DFT results

Compound & System & Functional & Remark & Result \\
\hline
amorphous InGaZnO$_{4}$ generated with a cooling rate of 3 K/ps & In atom (bonded to 6 O; 3.77 Å from the defect) at interstitial H (charge +1; as a hydroxyl; nearest metals Zn at 2.4 Å, In at 2.6 Å, In at 2.7 Å, Zn at 2.9 Å and Zn at 3.0 Å) & LAK on r2SCAN geometries & such values missed their lab check, which had only other elements; a learned potential made the glass & quadrupole coupling C_Q of ¹¹⁵In -138 MHz \\
In-Ga-Zn oxide (amorphous, 3:1:2 metal atomic ratio) & In atom (bonded to 6 O; 3.52 Å from the defect) at an O vacancy (charge 0; the missing O was bonded to 1 In, 1 Ga and 2 Zn; nearest metals Ga at 1.7 Å, Zn at 1.8 Å, Zn at 1.9 Å, In at 2.6 Å and Ga at 3.3 Å) & HSE06 on r2SCAN geometries & such values missed their lab check, which had only other elements; a learned potential made the glass & quadrupole coupling C_Q of ¹¹⁵In 292 MHz \\
In-Ga-Zn oxide (amorphous, 4:1:1 metal atomic ratio) & In atom (with a share of the trapped electrons; neighbours O at 2.15, 2.21, 2.24 and 2.35 Å; nearest metal Ga at 2.71 Å; 4.44 Å from the defect) at an O vacancy holding one H (charge -1; as H on metal; the missing O was bonded to 2 In and 2 Ga; nearest metals Ga at 1.8 Å, Ga at 2.2 Å, In at 2.3 Å, In at 2.3 Å and Ga at 3.4 Å) & LAK on r2SCAN geometries & such values missed their lab check, which had only other elements; a learned potential made the glass; the structure isn't a minimum in HSE06; it may ionize in a larger cell; metals trap two of the electrons, and in HSE06 such forms are almost never as stable as charge +1 & quadrupole coupling C_Q of ¹¹⁵In -248 MHz; field-gradient asymmetry η 0.57 \\
In-Ga-Zn oxide (amorphous, 5:1:6 metal atomic ratio) & In atom (bonded to 6 O; 3.66 Å from the defect) at an O vacancy holding one H (charge +1; as H on metal; the missing O was bonded to 4 In; nearest metals In at 1.9 Å, In at 2.3 Å, In at 2.3 Å, In at 2.4 Å and In at 3.8 Å) & DFT-r2SCAN & such values missed their lab check, which had only other elements; a learned potential made the glass; the sign means little, as η is near 1 & quadrupole coupling C_Q of ¹¹⁵In 241 MHz; field-gradient asymmetry η 0.99 \\
In-Ga-Zn oxide (amorphous, 4:2:3 metal atomic ratio) & In atom (bonded to 6 O; 3.37 Å from the defect) at interstitial H (charge -1; as H on metal; nearest metals Ga at 1.6 Å, Zn at 2.0 Å, In at 2.7 Å, Zn at 3.0 Å and Zn at 3.3 Å) & LAK on r2SCAN geometries & such values missed their lab check, which had only other elements; a learned potential made the glass; usually not the lowest form at this charge & quadrupole coupling C_Q of ¹¹⁵In -142 MHz \\
amorphous indium gallium oxide with an atomic In:Ga ratio of 3:1 & In atom (bonded to 6 O at 2.03 to 2.36 Å), pristine, quenched model 3 & HSE06 on r2SCAN geometries & such values missed their lab check, which had only other elements; a learned potential made the glass & quadrupole coupling C_Q of ¹¹⁵In -387 MHz \\
In-Ga-Zn oxide (amorphous, 1:3:2 metal atomic ratio) & In atom (bonded to 4 O and 2 H; to 5 O without the defect; 1.83 Å from the defect) at an O vacancy holding two H (charge 0; as two H on metals; the missing O was bonded to 2 In and 1 Ga; nearest metals In at 1.8 Å, Ga at 1.8 Å, In at 2.3 Å, Ga at 3.1 Å and Ga at 3.2 Å) & HSE06 on r2SCAN geometries & such values missed their lab check, which had only other elements; a learned potential made the glass & quadrupole coupling C_Q of ¹¹⁵In 270 MHz \\
In-Ga-Zn oxide (amorphous, 5:1:3 metal atomic ratio) & In atom (neighbours O at 2.15, 2.25, 2.31, 2.38 and 2.43 Å; H at 1.85 Å; nearest metal Zn at 2.90 Å; 1.74 Å from the defect) at an O vacancy holding one H (charge -1; as H on metal; the missing O was bonded to 3 In and 1 Zn; nearest metals In at 1.7 Å, Zn at 2.1 Å, In at 2.5 Å, In at 2.6 Å and In at 3.4 Å) & DFT-r2SCAN & such values missed their lab check, which had only other elements; a learned potential made the glass; it may ionize in a larger cell; metals trap two of the electrons, and in HSE06 such forms are almost never as stable as charge +1 & quadrupole coupling C_Q of ¹¹⁵In 267 MHz; field-gradient asymmetry η 0.47 \\
In-Ga-Zn oxide (amorphous, 10:1:1 metal atomic ratio) & In atom (bonded to 5 O at 2.06 to 2.36 Å), pristine, quenched model 3 & r2SCAN with semicore states & such values missed their lab check, which had only other elements; a learned potential made the glass; the sign means little, as η is near 1 & quadrupole coupling C_Q of ¹¹⁵In 237 MHz \\
In-Ga-Zn oxide (amorphous, 2:2:1 metal atomic ratio) & In atom (bonded to 6 O at 2.12 to 2.34 Å), pristine, quenched model 6 & DFT-r2SCAN & such values missed their lab check, which had only other elements; a learned potential made the glass & quadrupole coupling C_Q of ¹¹⁵In -137 MHz; field-gradient asymmetry η 0.70 \\
glassy In$_{2}$O$_{3}$ & In atom (bonded to 5 O at 2.08 to 2.27 Å), pristine, quenched model 4 & HSE06 on r2SCAN geometries & such values missed their lab check, which had only other elements; a learned potential made the glass & quadrupole coupling C_Q of ¹¹⁵In -200 MHz \\
amorphous In-Ga-Zn oxide (In:Ga:Zn = 3:1:1) & In atom (bonded to 6 O; 2.71 Å from the defect) at interstitial H (charge +1; as a hydroxyl; nearest metals In at 2.6 Å, In at 2.7 Å, In at 2.8 Å, Ga at 2.8 Å and In at 3.0 Å) & HSE06 on r2SCAN geometries & such values missed their lab check, which had only other elements; a learned potential made the glass & quadrupole coupling C_Q of ¹¹⁵In -90 MHz \\
amorphous In-Ga-Zn oxide (In:Ga:Zn = 2:1:1) & In atom (bonded to 6 O; to 5 O without the defect; 2.76 Å from the defect) at interstitial H (charge -1; as a hydroxyl; nearest metals In at 2.8 Å, In at 2.8 Å, In at 2.9 Å, In at 3.0 Å and In at 3.1 Å) & DFT-r2SCAN & such values missed their lab check, which had only other elements; a learned potential made the glass; it may ionize in a larger cell; metals trap two of the electrons, and in HSE06 such forms are almost never as stable as charge +1; includes a lasting rearrangement of the glass & quadrupole coupling C_Q of ¹¹⁵In -322 MHz; field-gradient asymmetry η 0.64 \\